r2SCAN+D3(BJ) run on Ga2TeSe (#160) (remark: doubtful) finished: electron effective mass = 0.14 electron masses
HSE run on In2Al2SbAs3 (#8) finished: electron effective mass = 0.08 electron masses
mBJ run on Ra3SrSe4 (#65) (remark: doubtful) finished: electron effective mass = 0.50 electron masses
r2SCAN+D3(BJ)-ATM run on Ca2BiTaO6 (#148) finished: electron effective mass = 0.85 electron masses
MS0 run on Na2Be2SbAs (#187), superlattice, 1/1 stacking finished: electron effective mass = 0.48 electron masses
r²SCAN run on BeSiBiSb (#9) (remark: doubtful) finished: electron effective mass = 0.30 electron masses
GGA-PBEsol run on CaZn3O4 (#221) finished: electron effective mass = 0.16 electron masses
DFT-LDA run on LiScBr4 (P2/m) (remark: doubtful) finished: electron effective mass = 1.01 electron masses
HLE16 run on MgCdHgSe3 (#8) finished: electron effective mass = 0.20 electron masses
DFT-LDA run on Mg3ZnS2Te2 (R3m) finished: electron effective mass = 0.17 electron masses
r²SCAN run on Ba4Y3BiO10 (#1) finished: electron effective mass = 1.00 electron masses
mTASK run on ScAlB2N4 (#6) finished: electron effective mass = 1.67 electron masses
GGA-PBEsol run on Rb2NbSeBr3Cl2 (#42) (remark: doubtful) finished: electron effective mass = 1.48 electron masses
r2SCAN-L run on CdBi2HfO6 (R3) finished: electron effective mass = 0.87 electron masses
r²SCAN run on K3NaH2O2Cl2 (Pm) finished: electron effective mass = 0.47 electron masses
MS1 run on CaZnSi2N4 (#82) finished: electron effective mass = 0.33 electron masses
r²SCAN run on LiLuNiSn (#216) finished: electron effective mass = 0.66 electron masses
r²SCAN run on Be4ZnCdSe6 (P1) finished: electron effective mass = 0.39 electron masses
r²SCAN run on BeCd2ZnTe4 (I-4) finished: electron effective mass = 0.13 electron masses
r²SCAN run on Sn3Mg3Se5Te (#156) finished: electron effective mass = 0.66 electron masses
r²SCAN run on Zn7Se6Te (#44) finished: electron effective mass = 0.12 electron masses
GGA-PBEsol run on Ba2CaB2O6 (#166) finished: electron effective mass = 0.50 electron masses
optB86b-vdW run on GaAl5PAs5 (P3m1) finished: electron effective mass = 0.12 electron masses
GGA-PBEsol run on Lu2InF7 (Cmmm) finished: electron effective mass = 0.95 electron masses